First-principles data

formula & symmetry & case & method & remark & result \\
\hline
Al3 Ga2 N5 & Imm2, no. 44 & 20 GPa & HSE06+BSE & - & RI at 589 nm (incl. excitons) 2.253 \\
Ge6 O8 Si1 & F-43m, no. 216 & - & HSE & - & formation energy per atom -1.49 eV atom⁻¹ \\
GePb3C3Sn & Pmm2 & - & LDA & doubtful: it includes the strain energy of another functional's geometry & formation energy per atom 1.16 eV atom⁻¹ \\
In2BP3 & I-4m2 & +1.5% uniaxial strain along [001] & HSE & - & calculated band gap 1.08 eV \\
Pt5InGa & P4/mmm & - & GGA-PBEsol & - & lowest zone-center optical phonon frequency (negative if imaginary) 63.09 1/cm; phonon-limited electrical resistivity ρ_c at room temperature 24.73 μΩ·cm; EPC constant λ 0.476; mean free path of electrons at room temperature 6.012 nm \\
H4 Se1 Y2 & R-3m, no. 166 & fixed Y2SH4 cell & GGA-PBEsol & - & calculated smallest direct gap 1.099 eV \\
Pd1 Te4 Ti1 & P-3m1, no. 164 & fixed PtPdTe4 cell & GGA-PBEsol & - & magnetic moment 0.07 Bohr magnetons per atom \\
Ba2Ga3Si & P-6m2 & - & AM05 & doubtful: it includes the strain energy of another functional's geometry & formation energy per atom -0.46 eV atom⁻¹ \\